* solid FeMn2(CO)14, molecular crystal, space group C2/m, 2 formula units per primitive cell: rev-vdW-DF2 (remark: this method missed its lab check on differences between like compounds; probably too high, as the crystal has no thermal expansion or disorder) sublimation entropy at 298 K and 1 bar 232 J/(mol K)
* sublimation Mg2(C8H11N2)2(tBu)2(s) → Mg2(C8H11N2)2(tBu)2(g) (C8H11N2 has SMILES CC(C)N=Cc1ccc[n-]1), 1 formula unit per primitive cell of the P$\bar{1}$ molecular crystal: rev-vdW-DF2 (remark: this method missed its lab check on differences between like compounds; probably too high, as the crystal has no thermal expansion or disorder) sublimation entropy at 298 K and 1 bar 283 J/(mol K)